Computed values

- Co5Ti3B2 [P4/mbm, #127], neutral Co-on-B antisite defect, vs. pure elements, 40 atoms/cell: r²SCAN+rVV10 (remark: doubtful) formation energy 2.19 eV
- LaBaTe2 [P63/mmc, #194], neutral Ba monovacancy, vs. pure elements, 32 atoms/cell: MACE-MPA-0 (machine-learned potential) formation energy 1.64 eV
- TaNi2Al3 [P4/mmm], neutral Al interstitial, 24-atom cell, from the pure elements: r²SCAN+rVV10 (remark: doubtful: a label or description may not fit the structure that was computed) formation energy 5.66 eV
- NbTi2Si6 [C222, #21], neutral Nb-on-Si antisite defect (10-fold site), vs. pure elements, 36 atoms/cell: r2SCAN formation energy 1.92 eV
- Ni14MoGe [P4/mmm, #123], neutral Ni monovacancy (site 4 of 5), vs. pure elements, 32 atoms/cell: r2SCAN (remark: doubtful) formation energy 1.09 eV
- Co7P4 [P-6m2, #187], neutral P monovacancy (8-fold site), 33-atom supercell, Co-rich conditions: PBEsol formation energy 1.97 eV
- SiP [P-3m1, #164], neutral Si monovacancy, 36-atom supercell, P-rich conditions: LDA (remark: doubtful: it includes the strain energy of another functional's geometry) formation energy 2.10 eV
- Sr3Zn3Al [P-1], neutral Zn vacancy (next to 2 Zn), 28-atom cell, from the pure elements: PBEsol formation energy 0.67 eV
- Al4GaCu7 [P-1, #2], neutral Cu monovacancy (next to 5 Al, 6 Cu and 1 Ga), vs. pure elements, 24 atoms/cell: r²SCAN+D3(BJ)-ATM formation energy 0.97 eV
- Cu2PtRh [P4/mmm, #123], neutral Pt monovacancy, vs. pure elements, 32 atoms/cell: PET-OMat-S (machine-learned potential) formation energy 1.48 eV
- InGaTe3 [P1], neutral In vacancy, 30-atom cell, from the pure elements: PBEsol formation energy 1.46 eV
- AlBN2 [P-4m2, #115], neutral B self-interstitial, vs. pure elements, 32 atoms/cell: LDA (remark: doubtful: it includes the strain energy of another functional's geometry) formation energy 6.39 eV
- GaCuSiO4 [I212121, #24], neutral F in an interstitial position, vs. pure elements, 28 atoms/cell: r2SCAN formation energy -2.56 eV
- Mo3TiSe2Te6 [P3m1, #156], neutral Se monovacancy (next to 3 Ti), vs. pure elements, 36 atoms/cell: vdW-DF-C09 (remark: doubtful: it includes the strain energy of another functional's geometry) formation energy 1.31 eV
- Pd2Rh5Ru [I4/mmm, #139], neutral Pd-on-Rh antisite defect (next to 4 Pd, 6 Rh and 2 Ru), vs. pure elements, 32 atoms/cell: r2SCAN formation energy 0.09 eV
- GaRu3Sc4 [R-3m, #166], neutral Ru monovacancy (8-fold site), vs. pure elements, 32 atoms/cell: rev-vdW-DF2 (remark: doubtful: it includes the strain energy of another functional's geometry) formation energy 1.59 eV
- Cd7S3SeTe3 [R3m, #160], neutral Te monovacancy (site 3 of 3), vs. pure elements, 42 atoms/cell: r²SCAN+D3(BJ) (remark: doubtful: it includes the strain energy of another functional's geometry) formation energy 2.55 eV
- Zn2HgS3 [R3, #146], neutral Zn monovacancy (site 2 of 2), vs. pure elements, 24 atoms/cell: r²SCAN+SOC formation energy 4.12 eV
- Ti2Ta5 [I4/mmm], neutral C interstitial, 35-atom cell, Ta-rich: r2SCAN (remark: doubtful: the cell's symmetry or starting geometry may have kept it from a lower structure) formation energy -0.61 eV
- Cu14AuRh [Amm2, #38], neutral Au-on-Cu antisite defect (site 1 of 7), vs. pure elements, 48 atoms/cell: SevenNet-0 (machine-learned potential) formation energy 0.02 eV
- PdIr3Ca2Ge4 [P-4m2, #115], neutral Pd-on-Ca antisite defect, vs. pure elements, 30 atoms/cell: HSE06 (remark: doubtful: it includes the strain energy of another functional's geometry) formation energy 1.88 eV
- Al2RuTi [F-43m, #216], neutral Ti-on-Ru antisite defect, vs. pure elements, 32 atoms/cell: r2SCAN formation energy 2.50 eV
- Pd5Pt [C2/m, #12], neutral N in an interstitial position, 36-atom supercell, Pt-rich conditions: PBEsol formation energy 1.44 eV
- Ga3AgBa [I4mm, #107], neutral Ga-on-Ag antisite defect, vs. pure elements, 25 atoms/cell: PET-OMat-S (machine-learned potential) formation energy -0.45 eV
- InSc6YN8 [R3m, #160], neutral In-on-Sc antisite defect (site 3 of 6), vs. pure elements, 48 atoms/cell: r2SCAN formation energy 4.71 eV
- MoW3 [C2/m, #12], neutral Mo monovacancy, 32-atom supercell, Mo-rich conditions: HSE06 (remark: doubtful: it includes the strain energy of another functional's geometry) formation energy 4.01 eV
- ZnHgCdSe3 [P1, #1], neutral Zn monovacancy (site 1 of 2), vs. pure elements, 24 atoms/cell: BLYP (remark: doubtful: it includes the strain energy of another functional's geometry) formation energy 2.39 eV
- AgMgKSe2 [Cmme, #67], neutral K-on-Ag antisite defect, vs. pure elements, 30 atoms/cell: WC (remark: doubtful: it includes the strain energy of another functional's geometry) formation energy -1.73 eV
- ScRu2Ge2 [I4/mmm], neutral Ge interstitial, 25-atom cell, from the pure elements: PBEsol formation energy 1.65 eV
- Hg3CdSe2Te2 [R3m, #160], neutral Hg monovacancy (next to 1 Se and 3 Te), vs. pure elements, 32 atoms/cell: HSE06 (remark: doubtful: it includes the strain energy of another functional's geometry) formation energy 2.11 eV
- CaMo6Te6 [P-6], neutral Ca-on-Mo antisite (site 1 of 2), 26-atom cell, from the pure elements: PET-OMat-S (machine-learned potential) formation energy 0.68 eV
- Ag5Au7 [C2/m, #12], neutral Ag monovacancy (next to 4 Ag and 8 Au), 36-atom supercell, Au-rich conditions: PET-OMat-S (machine-learned potential) formation energy 0.53 eV